{"formula": "HfS2Cl2", "sg": "C2/m, #12", "xc": "r2SCAN+rVV10", "me* [m0]": 1.90}
{"formula": "Hf4CS5", "sg": "C2/m", "xc": "DFT (r2SCAN)", "Drude plasma frequency [eV]": 3.30, "Fermi velocity vF (rms) [×10⁵ m/s]": 5.17, "resistivity–mean free path product (ρλ) [×10⁻¹⁶ Ω m²]": 25.2, "minimum plasma frequency [eV]": 2.11, "ωp,max [eV]": 4.39, "product of resistivity and electron mean free path along the most favourable axis [×10⁻¹⁶ Ω m²]": 15.7}